Crystal  Symmetry  Theory  Result
KNbSe2  P63/mmc  a calculation of effective masses (r2SCAN on HSE06's structure, without spin-orbit coupling)  smallest principal effective mass of holes 0.42 m₀; largest principal effective mass of holes 0.80 m₀; separation ΔE between the top valence band and the next lower band at the hole band edge 0.76 eV; smallest splitting between the lowest and next conduction bands near the conduction band minimum 0.31 eV; smallest energy separation to the next band among states near the valence band maximum 0.51 eV; r2SCAN mean effective mass m* of the heavier carrier type 0.85 m₀
LaNOSr  P4/mmm  a calculation of effective masses (r2SCAN on HSE06's structure, without spin-orbit coupling)  smallest principal effective mass of holes 0.49 m₀; largest principal effective mass of holes 1.74 m₀; separation ΔE between the top valence band and the next lower band at the hole band edge 0.00 eV; smallest splitting between the lowest and next conduction bands near the conduction band minimum 2.43 eV; smallest energy separation to the next band among states near the valence band maximum 0.00 eV; magnitude of the exchange splitting of the conduction band edge 0.00 eV
Zn6SiO8  I-42m  a calculation of effective masses (r2SCAN on HSE06's structure, without spin-orbit coupling)  smallest principal effective mass of holes 2.32 m₀; largest principal effective mass of holes 11.07 m₀; separation ΔE between the top valence band and the next lower band at the hole band edge 0.00 eV; smallest splitting between the lowest and next conduction bands near the conduction band minimum 2.75 eV; smallest energy separation to the next band among states near the valence band maximum 0.00 eV
N4WZn3  I-42m  a calculation of effective masses (r2SCAN on LDA's structure, without spin-orbit coupling)  smallest principal effective mass of holes 1.15 m₀; largest principal effective mass of holes 1.75 m₀; hole DOS mass 4.09 m₀; separation ΔE between the top valence band and the next lower band at the hole band edge 1.11 eV; smallest energy separation to the next band among states near the valence band maximum 0.16 eV; average effective mass of the heavier carrier 1.30 m₀
CuOTl  Cmcm  a calculation of effective masses (r2SCAN on HSE06's structure, without spin-orbit coupling)  smallest principal effective mass of holes 0.672 m₀; largest principal effective mass of holes 25.738 m₀; separation ΔE between the top valence band and the next lower band at the hole band edge 0.20 eV
InS2Y  P-3m1  r2SCAN meta-GGA  smallest principal effective mass of holes 0.19 m₀; largest principal effective mass of holes 0.63 m₀; separation ΔE between the top valence band and the next lower band at the hole band edge 1.39 eV; smallest splitting between the lowest and next conduction bands near the conduction band minimum 1.52 eV; minimum vertical separation between the two highest valence bands near the VBM (r2SCAN) 1.29 eV
BrClTe2  C2/m  a calculation of effective masses (r2SCAN on HSE06+D3's structure, without spin-orbit coupling)  smallest principal effective mass of holes 1.13 m₀; largest principal effective mass of holes 2.35 m₀; separation ΔE between the top valence band and the next lower band at the hole band edge 0.83 eV; smallest splitting between the lowest and next conduction bands near the conduction band minimum 0.45 eV; smallest energy separation to the next band among states near the valence band maximum 0.39 eV; r2SCAN mean effective mass m* of the heavier carrier type 1.60 m₀
LuO6SbSn  P312  a calculation of effective masses (r2SCAN on HSE06's structure, without spin-orbit coupling)  smallest principal effective mass of holes 2.92 m₀; largest principal effective mass of holes 9.95 m₀; separation ΔE between the top valence band and the next lower band at the hole band edge 0.02 eV; smallest splitting between the lowest and next conduction bands near the conduction band minimum 3.32 eV; smallest energy separation to the next band among states near the valence band maximum 0.00 eV
CdO6Sb2  P-31m  a calculation of effective masses (r2SCAN on HSE06's structure, without spin-orbit coupling)  smallest principal effective mass of holes 2.01 m₀; largest principal effective mass of holes 13.94 m₀; separation ΔE between the top valence band and the next lower band at the hole band edge 0.32 eV; smallest r²SCAN direct gap between the first and second conduction bands near the band edge 4.17 eV; smallest energy separation to the next band among states near the valence band maximum 0.03 eV
Ge3SiO8  Cmmm  a calculation of effective masses (r2SCAN on HSE06's structure, without spin-orbit coupling)  smallest principal effective mass of holes 1.21 m₀; largest principal effective mass of holes 1.93 m₀; separation ΔE between the top valence band and the next lower band at the hole band edge 0.82 eV; smallest splitting between the lowest and next conduction bands near the conduction band minimum 2.93 eV; smallest energy separation to the next band among states near the valence band maximum 0.75 eV
InO6TeY  P321  r2SCAN meta-GGA  smallest principal effective mass of holes 8.46 m₀; largest principal effective mass of holes 18.92 m₀; hole DOS mass 18.93 m₀; separation ΔE between the top valence band and the next lower band at the hole band edge 0.08 eV; smallest energy separation to the next band among states near the valence band maximum 0.00 eV; depth of the highest opposite-spin valence state below the valence band maximum 0.00 eV
N2STh2  P-3m1  a calculation of effective masses (r2SCAN on HSE06's structure, without spin-orbit coupling)  smallest principal effective mass of holes 0.66 m₀; largest principal effective mass of holes 34.9 m₀; separation ΔE between the top valence band and the next lower band at the hole band edge 1.72 eV; smallest splitting between the lowest and next conduction bands near the conduction band minimum 1.57 eV; smallest energy separation to the next band among states near the valence band maximum 0.84 eV; r2SCAN mean effective mass m* of the heavier carrier type 0.98 m₀
double perovskite Ba2O6SbY  Fm-3m  a calculation of effective masses (r2SCAN on HSE06's structure, without spin-orbit coupling)  smallest principal effective mass of holes 2.18 m₀; largest principal effective mass of holes 2.18 m₀; separation ΔE between the top valence band and the next lower band at the hole band edge 0.00 eV; smallest splitting between the lowest and next conduction bands near the conduction band minimum 0.38 eV; smallest energy separation to the next band among states near the valence band maximum 0.00 eV; magnitude of the exchange splitting of the conduction band edge 0.00 eV
ClHg2P3  C2/c  a calculation of effective masses (r2SCAN on HSE06's structure, without spin-orbit coupling)  smallest principal effective mass of holes 0.43 m₀; largest principal effective mass of holes 0.82 m₀; separation ΔE between the top valence band and the next lower band at the hole band edge 0.54 eV; smallest splitting between the lowest and next conduction bands near the conduction band minimum 0.75 eV; smallest energy separation to the next band among states near the valence band maximum 0.27 eV; r2SCAN mean effective mass m* of the heavier carrier type 0.60 m₀
NaLaGe2Se4  Cm  r2SCAN meta-GGA  smallest principal effective mass of holes 0.33 m₀; largest principal effective mass of holes 3.30 m₀; hole DOS mass 1.26 m₀; separation ΔE between the top valence band and the next lower band at the hole band edge 0.58 eV; smallest energy separation to the next band among states near the valence band maximum 0.24 eV; depth of the highest opposite-spin valence state below the valence band maximum 0.00 eV
Cu2Na2S4Zr  C2/m  a calculation of effective masses (r2SCAN on HSE06's structure, without spin-orbit coupling)  smallest principal effective mass of holes 0.35 m₀; largest principal effective mass of holes 14.05 m₀; separation ΔE between the top valence band and the next lower band at the hole band edge 0.49 eV; smallest splitting between the lowest and next conduction bands near the conduction band minimum 1.45 eV; smallest energy separation to the next band among states near the valence band maximum 0.37 eV; magnitude of the exchange splitting of the conduction band edge 0.00 eV